HSE06 on r2SCAN geometries predicts that 3C-SiC (F-43m) with Zn on 6.25% of the C sites (3.0×10²¹ cm⁻³) (periodic array of neutral dopants, at the undoped r2SCAN lattice, no spin-orbit coupling) (remark: not checked against measurements; the valence band edge is ill-defined) has a calculated ε̄_p(maj) − E_V of the in-gap Zn p level, majority spin of 1.08 eV, a calculated bottom of the majority-spin zinc p level in the gap above the valence band edge of 0.87 eV, a calculated top of the majority-spin Zn p impurity band in the band gap, measured from the valence band maximum of 1.20 eV, an in-gap Zn p-level filling (majority spin) of 100 % and a fraction of the majority-spin Zn p in-gap state localized on Zn of 28 %.